According to DFT (PBEsol), V2IrRh5 in Amm2 has a DOS within ~0.4 eV of EF of 0.683 states/eV per atom, a VRH shear modulus G of 160.6 GPa, a Young's modulus E in the Hill approximation of 408.4 GPa, a maximum phonon frequency at Γ (simulation cell) of 269.4 cm^-1, a Poisson's ratio from the Hill-averaged bulk and shear moduli of 0.272 and a vL (polycrystal) of 6.367 km s⁻¹. According to MACE-MPA-0 (machine-learned potential), a neutral Ca vacancy (V_Ca) in cotunnite-type calcium hydride (24-atom cell, Ca-rich growth conditions) has an energy of formation of 3.6 eV. According to HSEsol, a (110)-oriented FrZnI3 surface in Cmc2_1 (thickness t = 14.5 Å) has an electron affinity χ of 2.1 eV. At the N12 level, Ni2CuAl in I4/mmm shows a DOS within ~0.4 eV of EF of 0.369 states/eV per atom. At the hybrid DFT (HSE06) level, a slab model of the (001) surface of Rh4Pd (~14 Å slab cut parallel to {110} of the cubic parent structure, with Co occupying the outermost Rh sites) shows a theoretical bandgap energy of 0.0 eV. At the mBEEF level, the (11-20) surface of PdTe in R3m (22.1 Å film) shows a work function Φ of 5.0 eV. According to HISS+SOC, Ag2SnSeTe2 in Cmc21 has a theoretical bandgap energy of 0.7 eV. At the AM05 level, Y3Pd12Ag in P4/mmm shows a DOS within ~0.4 eV of EF of 0.732 states/eV per atom. At the N12 level, a (11-20)-oriented WTiSi2C4 surface in P3m1 (thickness t = 4.7 Å) (remark: doubtful: it includes the strain energy of another functional's geometry) shows a γ_surf of 2.1 J/m2. According to DFT (r2SCAN), LaYCo2 in Amm2 has a V/N of 21 Å³/atom. According to HISS+SOC, a (100)-oriented Zr4RhGe surface in I422 (thickness t = 13.1 Å) (remark: doubtful: it includes the strain energy of another functional's geometry) has a γ_surf of 2.1 J/m2. At the BLYP level, a neutral La-on-Sr antisite (La_Sr) in SrLaSi3 in Cmcm (30-site supercell, all Δμ = 0 relative to the elemental phases) (remark: doubtful: it includes the strain energy of another functional's geometry) shows an energy of formation of -0.3 eV. At the DFT (PBEsol) level, the (100) surface of SrLaCo in Cmcm (5.9 Å film) (remark: doubtful: a label or description may not fit the structure that was computed) shows a net spin moment of 0.2 μ_B/atom. At the AM05 level, S substituting for N (S_N) in nickel nitride in P6_322 (with 25% sulfur) shows a DOS within ~0.4 eV of EF of 0.652 states/eV per atom. According to DFT (LDA), a neutral O vacancy (V_O) (3-fold site) in ScHf2NbO8 in I-4 (24-atom simulation cell) (remark: doubtful: a missing or small moment may come from starting with too little spin, or none) has a net spin magnetic moment per cell of 0.001 μ_B and a largest on-site spin moment of 0.000 μ_B. At the PET-OMat-S+D3(BJ) (machine-learned potential) level, CuAgZnSiS4 in Pc shows a heat of formation of -0.6 eV per atom.